Q: What does DFT-r2SCAN give for monoclinic Au4 Ti1 (C2/m)?
A: The a is 9.220 Å, the unit-cell edge length b is 3.985 Å and the cell parameter along the c axis is 6.521 Å.

Task: estimate the DFT-PBEsol result for orthorhombic B3 C2 Gd2(010) surface (Cmmm) (13.6 Å film).
Answer: avg. NN distance rNN 1.760 Å, slab thickness between the outermost nuclei 12.53 Å and smallest interatomic separation 1.419 Å

Q: What does DFT-PBEsol give for a lead dopant on a tin site (PbSn) (8-fold site) in orthorhombic Ag1 La2 Rh4 Sn3 (C222) (1 in 9)?
A: The DOS near EF (about ±0.4 eV) is 0.573 states/eV per atom.

Task: estimate the v2-sregTM result for monoclinic La1 Si1 (P2₁/m).
Answer: DOS near EF (about ±0.4 eV) 0.803 states/eV per atom

Task: estimate the DFT-PBEsol result for orthorhombic Hg2 Mg1 Te5 Zn2 (Imm2).
Answer: calculated electronic band gap 0.34 eV

Q: What does DFT-PBEsol give for a cobalt dopant on a platinum site (CoPt) (site 1 of 3) in rhombohedral Pt4 Zr3 (R3̄) (1 in 16)?
A: The DOS near EF (about ±0.4 eV) is 0.665 states/eV per atom.

Task: estimate the r2SCAN+SOC result for a neutral aluminum-site vacancy (VAl) in tetragonal Al1 Au1 (P4/nmm) (32-atom cell, Al-rich) (remark: doubtful: it includes the strain energy of another functional's geometry).
Answer: E_form 0.59 eV

Task: estimate the DD-RSH-CAM result for a neutral oxygen-site vacancy (VO) (next to 3 Si) in orthorhombic Ge1 O4 Si1 (Pmmm) (48-atom cell).
Answer: calculated widest band gap in the vicinity of the Fermi level 4.551 eV and calculated energy gap between occupied and unoccupied states 4.551 eV

Q: What does OFR2 give for trigonal Pd1 Pt1 S1 Te3 (P3m1) (remark: doubtful: the average over energy may be far from the value at the Fermi level itself, and can even change the other way)?
A: The DOS near EF (about ±0.2 eV) is 0.478 states/eV per atom.

Q: What does DFT-HSE06 give for a neutral Rb interstitial in RbNaHgF6 (P312) (27-atom cell) (remark: doubtful: the average over energy may be far from the value at the Fermi level itself, and can even change the other way)?
A: The DOS near EF (about ±0.4 eV) is 0.465 states/eV per atom.

Q: What does DFT-PBEsol give for Sr6SeTe5 (C2/m)?
A: The volume per atom is 35.0 Å3/atom.

Q: What does DFT-r2SCAN give for a neutral germanium-site vacancy (VGe) (3-fold site) in monoclinic Ge2 Pd1 Sr2 (C2/m) (30-atom cell)?
A: The average outward relaxation of the first-neighbor shell around the defect is 0.185 Å and the largest displacement of a host atom is 0.293 Å.

Q: What does DFT-PBEsol give for orthorhombic Nb1 Rh5(100) surface (Cmmm) (5.7 Å film)?
A: The calculated electronic band gap is 0.00 eV.

Q: What does DFT-HSE06 give for tetragonal Cd1 Hg2 Se5 Zn2(100) surface (I4̄m2) (8.3 Å film)?
A: The E_surf is 0.24 J m-2.

Q: What does DFT-r2SCAN give for hexagonal Cu4 Ge2 Ti3(101̄0) surface (P6̄2m) (15.9 Å film)?
A: The work function Φ is 3.68 eV.

Q: What does DFT (LDA) give for cubic Cu1 Mg1 Ni1 Y1 (F4̄3m) (remark: doubtful: it includes the strain energy of another functional's geometry)?
A: The heat of formation is -0.18 eV/atom.